## HgBeGe₂As₄ in I4̄2m, No. 121
HSE06 results
enthalpy of formation: -0.1 eV per atom